GGA-PBEsol run on NbRuMo4 (Cmm2) finished: DOS within ~0.2 eV of EF = 0.998 states/eV per atom, orientationally averaged unscreened plasma frequency = 5.772 eV, directionally averaged resistivity–mean free path product = 7.476 10⁻¹⁶ Ω m²
GGA-PBEsol run on WMoN (P4/nmm) finished: DOS within ~0.2 eV of EF = 0.408 states/eV per atom, orientationally averaged unscreened plasma frequency = 6.742 eV, bare in-plane plasma frequency ωp,ab = 7.852 eV, Drude plasma frequency for light polarized along c = 3.617 eV, directionally averaged resistivity–mean free path product = 7.921 10⁻¹⁶ Ω m², basal-plane ρλ = 5.923 10⁻¹⁶ Ω m²
r²SCAN run on TiZr2Zn3 (P4/mmm) finished: DOS within ~0.2 eV of EF = 0.303 states/eV per atom
GGA-PBEsol run on Nb3Pd (Pm-3n), on the lattice of V3Pd finished: DOS within ~0.2 eV of EF = 0.917 states/eV per atom
GFN1-xTB (tight binding) run on WC-type ZrS, +1% biaxial strain in the (10-10) plane finished: DOS within ~0.2 eV of EF = 1.464 states/eV per atom, average Fermi velocity = 0.627 10⁵ m/s, elastic strain energy = 1.672 meV per atom, mean biaxial stress (tension positive) = 1.217 GPa
LDA run on NiBi2 (C2/m), at 1.5 GPa finished: DOS within ~0.2 eV of EF = 0.459 states/eV per atom
HSE06 run on Ag2Au (I4/mmm), on the lattice of Pd2Au finished: DOS within ~0.2 eV of EF = 0.182 states/eV per atom, average Fermi velocity = 15.06 10⁵ m/s
r2SCAN-L run on Ti6O (P-31m), +2.4% uniaxial strain along [0001] finished: DOS within ~0.2 eV of EF = 0.794 states/eV per atom, elastic strain energy = 6.274 meV per atom, uniaxial stress σ (positive in tension) = 5.466 GPa
MS2 run on CuNiSb (F-43m) finished: DOS within ~0.2 eV of EF = 0.465 states/eV per atom, average Fermi velocity = 8.548 10⁵ m/s
vdW-DF-cx run on VCu2Zn (P4/mmm) finished: DOS within ~0.2 eV of EF = 0.701 states/eV per atom, average Fermi velocity = 4.365 10⁵ m/s
r2SCAN+rVV10 run on Ge3Te4 (R-3m) (remark: doubtful) finished: DOS within ~0.2 eV of EF = 0.493 states/eV per atom
vdW-DF2 run on Ni2AgZn (P4/mmm), at 6 GPa finished: DOS within ~0.2 eV of EF = 0.385 states/eV per atom, average Fermi velocity = 4.804 10⁵ m/s